Simulation summary

Q: What does r2SCAN with a full core hole give for an O atom (neighbours Ga at 1.84 Å (which has 4 O), Ga at 1.92 Å (4 O), Zn at 1.97 Å (4 O), Zn at 2.42 Å (5 O)) in Ga-Zn-O in the amorphous phase (Ga:Zn at. ratio 1:2) (pristine, quenched model 1, 1 eV broadening, energies calibrated against the measured ZnO peak) (remark: such values missed their lab check; a learned potential made the glass)?
A: The X-ray absorption onset E_onset at the O K edge (0.25 Mb criterion) is 532.77 eV, the centroid energy of the O K-edge absorption spectrum between 528 and 548 eV is 538.76 eV, the O K-edge XANES peak energy (peak 1 of 3) is 535.0 eV, the hν at the 2nd of 3 O K-edge absorption maxima is 541.7 eV and the energy of the 3rd of 3 peaks in the O K-edge XAS spectrum is 544.5 eV.

Task: estimate the r2SCAN with half a core hole result for an O atom (neighbours Ga at 1.85 Å (which has 4 O), Ga at 1.87 Å (5 O), Zn at 2.00 Å (4 O), Ga at 2.14 Å (5 O)) in non-crystalline In–Ga–Zn oxide with [In]:[Ga]:[Zn] = 1:2:1 (pristine, quenched model 7, 1 eV broadening, energies calibrated against the measured ZnO peak) (remark: such values missed their lab check; a learned potential made the glass).
Answer: X-ray absorption onset E_onset at the O K edge (0.25 Mb criterion) 533.34 eV, centroid energy of the O K-edge absorption spectrum between 528 and 548 eV 539.65 eV, O K-edge XANES peak energy (peak 1 of 3) 536.7 eV, hν at the 2nd of 3 O K-edge absorption maxima 539.7 eV and energy of the 3rd of 3 peaks in the O K-edge XAS spectrum 544.1 eV

Q: What does r2SCAN with half a core hole give for an O atom (of a hydroxyl; neighbours Zn at 2.04 Å (which has 4 O), Zn at 2.13 Å (4 O), Zn at 2.17 Å (5 O); H at 0.975 Å; 0.97 Å from the defect) at interstitial H (charge +1; as a hydroxyl; nearest metals Zn at 2.4 Å, Zn at 2.4 Å, Zn at 2.5 Å, Zn at 2.8 Å and Zn at 2.8 Å) in In-Zn-O in the amorphous phase (In:Zn at. ratio 1:5) (1 eV smearing, energy calibration from the experimental ZnO peak position) (remark: such values missed their lab check; a learned potential made the glass)?
A: The X-ray absorption onset E_onset at the O K edge (0.25 Mb criterion) is 533.49 eV, the centroid energy of the O K-edge absorption spectrum between 528 and 548 eV is 539.76 eV, the O K-edge XANES peak energy (peak 1 of 2) is 536.6 eV and the hν at the 2nd of 2 O K-edge absorption maxima is 538.7 eV.

Task: estimate the r2SCAN with half a core hole result for the O atom (of those within 4 Å) whose 1s level changes most at an O vacancy (charge +2) in In-Zn-O in the amorphous phase (In:Zn at. ratio 1:2) (remark: such values missed their lab check; a learned potential made the glass; some sites aren't minima in HSE06; some sites include a lasting rearrangement of the glass).
Answer: average O K-edge NEXAFS onset energy (10 sites each bonded to 1 In and 3 Zn, 0.25 Mb cross-section criterion, 1 eV broadening, aligned using the experimental ZnO peak) 531.39 eV, O K-edge onset for O bonded to 4 Zn (σ = 0.25 Mb, 1 eV broadening, calibrated to expt. ZnO peak, avg. of 5 sites) 531.59 eV, mean O K-edge centroid energy for 31 sites (528–548 eV window, 1 eV broadening, calibrated against the experimental ZnO peak) 538.48 eV, normalized first moment of the O K-edge XAS over 528–548 eV (1 eV broadening, energy axis aligned to the experimental ZnO peak, lowest of 31 sites) 537.70 eV, highest of 31 site-resolved oxygen K-edge absorption centroids (taken from 528 to 548 eV, spectra broadened by 1 eV and calibrated to the experimental ZnO peak) 539.05 eV and 1σ(E_centroid) for O K-edge XAS over 31 sites 0.27 eV

Task: estimate the LAK with a full core hole on r2SCAN geometries result for an O atom (neighbours Zn at 1.82 Å (which has 3 O), In at 2.09 Å (5 O), In at 2.10 Å (5 O)) in amorphous In-Ga-Zn oxide (In:Ga:Zn = 5:1:6) (defect-free, quenched sample 5, 1 eV broadening, energy scale calibrated to ZnO's measured peak) (remark: such values missed their lab check; a learned potential made the glass).
Answer: X-ray absorption onset E_onset at the O K edge (0.25 Mb criterion) 531.39 eV, centroid energy of the O K-edge absorption spectrum between 528 and 548 eV 538.62 eV, O K-edge XANES peak energy (peak 1 of 3) 533.4 eV, hν at the 2nd of 3 O K-edge absorption maxima 537.8 eV and energy of the 3rd of 3 peaks in the O K-edge XAS spectrum 545.8 eV

Task: estimate the r2SCAN with a full core hole result for an O atom (neighbours Ga at 2.02 Å (which has 5 O), In at 2.19 Å (5 O), In at 2.30 Å (6 O), In at 2.37 Å (6 O)) in In-Ga-O in the amorphous phase (In:Ga at. ratio 3:1) (pristine, quenched model 6, 1 eV broadening, energies calibrated against the measured ZnO peak) (remark: such values missed their lab check; a learned potential made the glass).
Answer: X-ray absorption onset E_onset at the O K edge (0.25 Mb criterion) 531.51 eV, centroid energy of the O K-edge absorption spectrum between 528 and 548 eV 538.34 eV, O K-edge XANES peak energy (peak 1 of 4) 533.1 eV, hν at the 2nd of 4 O K-edge absorption maxima 536.9 eV, energy of the 3rd of 4 peaks in the O K-edge XAS spectrum 541.7 eV and position of the 4th of 4 absorption peaks at the O K edge 545.5 eV

Q: What does LAK with a full core hole on r2SCAN geometries give for the mean spectrum of 8 random O atoms in In-Ga-O in the amorphous phase (In:Ga at. ratio 2:1) (pristine, quenched model 1, 1 eV broadening, energies calibrated against the measured ZnO peak) (remark: such values missed their lab check; a learned potential made the glass)?
A: The X-ray absorption onset E_onset at the O K edge (0.25 Mb criterion) is 531.99 eV, the centroid energy of the O K-edge absorption spectrum between 528 and 548 eV is 538.45 eV, the O K-edge XANES peak energy (peak 1 of 3) is 534.2 eV, the hν at the 2nd of 3 O K-edge absorption maxima is 536.8 eV and the energy of the 3rd of 3 peaks in the O K-edge XAS spectrum is 545.4 eV.

Task: estimate the r2SCAN with half a core hole result for an O atom (neighbours Zn at 1.95 Å (which has 4 O), In at 2.06 Å (6 O), In at 2.08 Å (5 O)) in non-crystalline In–Ga–Zn oxide with [In]:[Ga]:[Zn] = 3:1:2 (pristine, quenched model 7, 1 eV broadening, energies calibrated against the measured ZnO peak) (remark: such values missed their lab check; a learned potential made the glass).
Answer: X-ray absorption onset E_onset at the O K edge (0.25 Mb criterion) 531.05 eV, centroid energy of the O K-edge absorption spectrum between 528 and 548 eV 538.64 eV, O K-edge XANES peak energy (peak 1 of 4) 533.0 eV, hν at the 2nd of 4 O K-edge absorption maxima 534.5 eV, energy of the 3rd of 4 peaks in the O K-edge XAS spectrum 537.7 eV and position of the 4th of 4 absorption peaks at the O K edge 540.4 eV

Task: estimate the r2SCAN with half a core hole result for an O atom (of a hydroxyl; neighbours Ga at 1.95 Å (which has 5 O), Ga at 1.99 Å (5 O); H at 0.974 Å; 0.97 Å from the defect) at interstitial H (charge +1; as a hydroxyl; nearest metals Ga at 2.5 Å, Ga at 2.5 Å, Ga at 3.3 Å, Zn at 3.4 Å and Ga at 3.5 Å) in amorphous In-Ga-Zn oxide (In:Ga:Zn = 1:3:2) (1 eV broadening, energy scale calibrated to ZnO's measured peak) (remark: such values missed their lab check; a learned potential made the glass).
Answer: X-ray absorption onset E_onset at the O K edge (0.25 Mb criterion) 534.15 eV, centroid energy of the O K-edge absorption spectrum between 528 and 548 eV 540.17 eV, O K-edge XANES peak energy (peak 1 of 2) 538.1 eV and hν at the 2nd of 2 O K-edge absorption maxima 544.6 eV

Task: estimate the r2SCAN with half a core hole result for an O atom (neighbours Ga at 1.88 Å (which has 4 O), Ga at 1.89 Å (4 O), Zn at 1.92 Å (4 O)) in Ga-Zn-O in the amorphous phase (Ga:Zn at. ratio 1:1) (pristine, quenched model 6, 1 eV broadening, energies calibrated against the measured ZnO peak) (remark: such values missed their lab check; a learned potential made the glass).
Answer: X-ray absorption onset E_onset at the O K edge (0.25 Mb criterion) 532.87 eV, centroid energy of the O K-edge absorption spectrum between 528 and 548 eV 539.23 eV, O K-edge XANES peak energy (peak 1 of 3) 534.8 eV, hν at the 2nd of 3 O K-edge absorption maxima 537.9 eV and energy of the 3rd of 3 peaks in the O K-edge XAS spectrum 540.9 eV

Task: estimate the r2SCAN with a full core hole result for an O atom (of a hydroxyl; neighbours In at 2.18 Å (which has 6 O), In at 2.25 Å (6 O); H at 0.967 Å; 0.97 Å from the defect) at interstitial H (charge +1; as a hydroxyl; nearest metals In at 2.7 Å, In at 2.8 Å, In at 3.0 Å, Ga at 3.2 Å and Ga at 3.3 Å) in low-density a-InGaZnO4 (ρ = 5.53 g/cm³) (1 eV smearing, energy calibration from the experimental ZnO peak position) (remark: such values missed their lab check; a learned potential made the glass; includes a lasting rearrangement of the glass).
Answer: X-ray absorption onset E_onset at the O K edge (0.25 Mb criterion) 532.73 eV, centroid energy of the O K-edge absorption spectrum between 528 and 548 eV 539.07 eV, O K-edge XANES peak energy (peak 1 of 2) 535.0 eV and hν at the 2nd of 2 O K-edge absorption maxima 538.8 eV

Task: estimate the LAK with a full core hole on r2SCAN geometries result for an O atom (neighbours Ga at 1.80 Å (which has 4 O), Ga at 1.86 Å (4 O), Zn at 1.99 Å (4 O)) in amorphous Ga-Zn oxide (Ga:Zn = 5:1) (defect-free, quenched sample 3, 1 eV broadening, energy scale calibrated to ZnO's measured peak) (remark: such values missed their lab check; a learned potential made the glass).
Answer: X-ray absorption onset E_onset at the O K edge (0.25 Mb criterion) 532.39 eV, centroid energy of the O K-edge absorption spectrum between 528 and 548 eV 538.68 eV, O K-edge XANES peak energy (peak 1 of 3) 534.2 eV, hν at the 2nd of 3 O K-edge absorption maxima 535.5 eV and energy of the 3rd of 3 peaks in the O K-edge XAS spectrum 544.3 eV

Task: estimate the r2SCAN with a full core hole result for an O atom (neighbours Zn at 1.96 Å (which has 4 O), Zn at 2.02 Å (4 O), In at 2.24 Å (5 O), In at 2.26 Å (6 O)) in In-Zn-O in the amorphous phase (In:Zn at. ratio 1:1) (pristine, quenched model 6, 1 eV broadening, energies calibrated against the measured ZnO peak) (remark: such values missed their lab check; a learned potential made the glass).
Answer: X-ray absorption onset E_onset at the O K edge (0.25 Mb criterion) 531.96 eV, centroid energy of the O K-edge absorption spectrum between 528 and 548 eV 538.13 eV, O K-edge XANES peak energy (peak 1 of 3) 534.2 eV, hν at the 2nd of 3 O K-edge absorption maxima 536.1 eV and energy of the 3rd of 3 peaks in the O K-edge XAS spectrum 538.1 eV

Q: What does LAK with a full core hole on r2SCAN geometries give for an O atom (neighbours Zn at 2.00 Å (which has 4 O), Zn at 2.02 Å (5 O), In at 2.11 Å (6 O), In at 2.19 Å (6 O)) in In-Zn-O in the amorphous phase (In:Zn at. ratio 2:1) (pristine, quenched model 1, 1 eV broadening, energies calibrated against the measured ZnO peak) (remark: such values missed their lab check; a learned potential made the glass)?
A: The X-ray absorption onset E_onset at the O K edge (0.25 Mb criterion) is 531.46 eV, the centroid energy of the O K-edge absorption spectrum between 528 and 548 eV is 538.44 eV, the O K-edge XANES peak energy (peak 1 of 3) is 532.7 eV, the hν at the 2nd of 3 O K-edge absorption maxima is 536.4 eV and the energy of the 3rd of 3 peaks in the O K-edge XAS spectrum is 540.1 eV.

Task: estimate the LAK with a full core hole on r2SCAN geometries result for an O atom (neighbours Ga at 1.91 Å (which has 5 O), In at 2.12 Å (6 O), In at 2.22 Å (6 O), In at 2.45 Å (6 O)) in non-crystalline In–Ga–Zn oxide with [In]:[Ga]:[Zn] = 3:2:1 (pristine, quenched model 7, 1 eV broadening, energies calibrated against the measured ZnO peak) (remark: such values missed their lab check; a learned potential made the glass).
Answer: X-ray absorption onset E_onset at the O K edge (0.25 Mb criterion) 531.54 eV, centroid energy of the O K-edge absorption spectrum between 528 and 548 eV 538.77 eV, O K-edge XANES peak energy (peak 1 of 3) 533.1 eV, hν at the 2nd of 3 O K-edge absorption maxima 535.5 eV and energy of the 3rd of 3 peaks in the O K-edge XAS spectrum 537.9 eV

Q: What does r2SCAN with half a core hole give for an O atom (neighbours Zn at 1.88 Å (which has 4 O), Zn at 1.90 Å (4 O), Zn at 1.90 Å (4 O)) in amorphous Ga-Zn oxide (Ga:Zn = 1:5) (defect-free, quenched sample 5, 1 eV broadening, energy scale calibrated to ZnO's measured peak) (remark: such values missed their lab check; a learned potential made the glass)?
A: The X-ray absorption onset E_onset at the O K edge (0.25 Mb criterion) is 531.33 eV, the centroid energy of the O K-edge absorption spectrum between 528 and 548 eV is 538.99 eV, the O K-edge XANES peak energy (peak 1 of 3) is 536.1 eV, the hν at the 2nd of 3 O K-edge absorption maxima is 538.4 eV and the energy of the 3rd of 3 peaks in the O K-edge XAS spectrum is 546.3 eV.

Q: What does r2SCAN with half a core hole give for an O atom (neighbours Ga at 1.82 Å (which has 4 O), Ga at 1.84 Å (4 O), Zn at 1.97 Å (4 O)) in non-crystalline In–Ga–Zn oxide with [In]:[Ga]:[Zn] = 1:3:6 (pristine, quenched model 6, 1 eV broadening, energies calibrated against the measured ZnO peak) (remark: such values missed their lab check; a learned potential made the glass)?
A: The X-ray absorption onset E_onset at the O K edge (0.25 Mb criterion) is 532.92 eV, the centroid energy of the O K-edge absorption spectrum between 528 and 548 eV is 539.15 eV, the O K-edge XANES peak energy (peak 1 of 2) is 538.5 eV and the hν at the 2nd of 2 O K-edge absorption maxima is 543.8 eV.

Task: estimate the LAK with a full core hole on r2SCAN geometries result for an O atom (neighbours Zn at 2.02 Å (which has 4 O), Zn at 2.04 Å (4 O), In at 2.12 Å (5 O), Zn at 2.21 Å (5 O); 2.69 Å from the defect) at an O vacancy (charge +2; the missing O was bonded to 2 In and 1 Zn; nearest metals Zn at 2.1 Å, In at 2.2 Å, In at 2.3 Å, In at 3.3 Å and Zn at 3.5 Å) in non-crystalline In–Ga–Zn oxide with [In]:[Ga]:[Zn] = 2:1:3 (1 eV smearing, energy calibration from the experimental ZnO peak position) (remark: such values missed their lab check; a learned potential made the glass).
Answer: X-ray absorption onset E_onset at the O K edge (0.25 Mb criterion) 531.13 eV, centroid energy of the O K-edge absorption spectrum between 528 and 548 eV 538.42 eV, O K-edge XANES peak energy (peak 1 of 2) 533.8 eV and hν at the 2nd of 2 O K-edge absorption maxima 539.8 eV

Task: estimate the r2SCAN with a full core hole result for an O atom (neighbours Ga at 1.89 Å (which has 4 O), In at 2.13 Å (5 O), In at 2.19 Å (6 O)) in non-crystalline In–Ga–Zn oxide with [In]:[Ga]:[Zn] = 10:1:1 (pristine, quenched model 5, 1 eV broadening, energies calibrated against the measured ZnO peak) (remark: such values missed their lab check; a learned potential made the glass).
Answer: X-ray absorption onset E_onset at the O K edge (0.25 Mb criterion) 531.55 eV, centroid energy of the O K-edge absorption spectrum between 528 and 548 eV 538.21 eV, O K-edge XANES peak energy (peak 1 of 3) 533.3 eV, hν at the 2nd of 3 O K-edge absorption maxima 537.6 eV and energy of the 3rd of 3 peaks in the O K-edge XAS spectrum 545.5 eV

Q: What does r2SCAN with half a core hole give for an O atom (neighbours Ga at 1.84 Å (which has 4 O), Ga at 1.87 Å (4 O), Ga at 1.88 Å (4 O)) in amorphous In-Ga oxide (In:Ga = 1:2) (defect-free, quenched sample 1, 1 eV broadening, energy scale calibrated to ZnO's measured peak) (remark: such values missed their lab check; a learned potential made the glass)?
A: The X-ray absorption onset E_onset at the O K edge (0.25 Mb criterion) is 533.57 eV, the centroid energy of the O K-edge absorption spectrum between 528 and 548 eV is 539.66 eV, the O K-edge XANES peak energy (peak 1 of 3) is 535.0 eV, the hν at the 2nd of 3 O K-edge absorption maxima is 538.6 eV and the energy of the 3rd of 3 peaks in the O K-edge XAS spectrum is 543.9 eV.

Q: What does r2SCAN with a full core hole give for an O atom (neighbours Ga at 1.89 Å (which has 5 O), Zn at 1.90 Å (4 O), Zn at 1.91 Å (5 O); 3.95 Å from the defect) at an O vacancy (charge 0; the missing O was bonded to 1 In and 3 Zn; nearest metals Zn at 1.5 Å, In at 1.9 Å, Zn at 2.3 Å, Zn at 2.5 Å and Zn at 3.7 Å) in non-crystalline In–Ga–Zn oxide with [In]:[Ga]:[Zn] = 2:1:2 (1 eV smearing, energy calibration from the experimental ZnO peak position) (remark: such values missed their lab check; a learned potential made the glass)?
A: The X-ray absorption onset E_onset at the O K edge (0.25 Mb criterion) is 531.92 eV, the centroid energy of the O K-edge absorption spectrum between 528 and 548 eV is 538.96 eV, the O K-edge XANES peak energy (peak 1 of 4) is 534.6 eV, the hν at the 2nd of 4 O K-edge absorption maxima is 536.0 eV, the energy of the 3rd of 4 peaks in the O K-edge XAS spectrum is 538.7 eV and the position of the 4th of 4 absorption peaks at the O K edge is 541.2 eV.

Q: What does r2SCAN with half a core hole give for a random O atom in amorphous In-Ga-Zn oxide (In:Ga:Zn = 5:1:3) (defect-free) (remark: such values missed their lab check; a learned potential made the glass)?
A: The average O K-edge NEXAFS onset energy (5 sites each bonded to 2 In and 1 Zn, 0.25 Mb cross-section criterion, 1 eV broadening, aligned using the experimental ZnO peak) is 531.15 eV, the average O K-edge NEXAFS onset energy (10 sites each bonded to 2 In and 2 Zn, 0.25 Mb cross-section criterion, 1 eV broadening, aligned using the experimental ZnO peak) is 531.56 eV, the average O K-edge NEXAFS onset energy (8 sites each bonded to 3 In and 1 Zn, 0.25 Mb cross-section criterion, 1 eV broadening, aligned using the experimental ZnO peak) is 531.46 eV, the ⟨E_onset⟩ of the O K edge (mean of 3 sites coordinated to 1 In + 1 Ga + 2 Zn, σ_abs = 0.25 Mb, broadening 1 eV, aligned to exp. ZnO peak) is 532.01 eV and the average O K-edge NEXAFS onset energy (3 sites each bonded to 1 In and 3 Zn, 0.25 Mb cross-section criterion, 1 eV broadening, aligned using the experimental ZnO peak) is 531.76 eV.

Task: estimate the r2SCAN with half a core hole result for an O atom (neighbours Ga at 1.86 Å (which has 5 O), Ga at 1.86 Å (4 O), Ga at 1.89 Å (5 O)) in a-Ga2O3 (pristine, quenched model 8, 1 eV broadening, energies calibrated against the measured ZnO peak) (remark: such values missed their lab check; a learned potential made the glass).
Answer: X-ray absorption onset E_onset at the O K edge (0.25 Mb criterion) 533.09 eV, centroid energy of the O K-edge absorption spectrum between 528 and 548 eV 539.63 eV, O K-edge XANES peak energy (peak 1 of 3) 535.1 eV, hν at the 2nd of 3 O K-edge absorption maxima 537.7 eV and energy of the 3rd of 3 peaks in the O K-edge XAS spectrum 540.6 eV

Task: estimate the LAK with a full core hole on r2SCAN geometries result for an O atom (neighbours Ga at 1.89 Å (which has 5 O), Zn at 2.10 Å (5 O), In at 2.16 Å (5 O), In at 2.37 Å (6 O)) in non-crystalline In–Ga–Zn oxide with [In]:[Ga]:[Zn] = 2:1:1 (pristine, quenched model 5, 1 eV broadening, energies calibrated against the measured ZnO peak) (remark: such values missed their lab check; a learned potential made the glass).
Answer: X-ray absorption onset E_onset at the O K edge (0.25 Mb criterion) 531.68 eV, centroid energy of the O K-edge absorption spectrum between 528 and 548 eV 538.56 eV, O K-edge XANES peak energy (peak 1 of 3) 534.0 eV, hν at the 2nd of 3 O K-edge absorption maxima 536.8 eV and energy of the 3rd of 3 peaks in the O K-edge XAS spectrum 540.4 eV